{"formula": "corundum (Al₂O₃)", "case": "In_Al defect, charge state -2, In relaxed off-center", "xc": "DFT-r2SCAN", "displacement of In from the lattice site [Å]": 0.55}
{"formula": "zinc-blende GeSi", "sg": "F-43m", "case": "In on Ge's site, ordered model, charge -1", "xc": "DFT-r2SCAN", "displacement of In from the lattice site [Å]": 0.00}